| compound | space group | system | functional | volume [Å³/atom] |
|---|---|---|---|---|
| Sc2GeS5 | Pmmn | - | r2SCAN+rVV10 | 21.4 |
| Li2AgF6 | C2/m | - | r2SCAN meta-GGA | 10.6 |
| Hf6Zr2C | C2/m | no spin | r2SCAN meta-GGA | 20.9 |
| Mn7W2N9 | P21 | - | r2SCAN meta-GGA | 12.5 |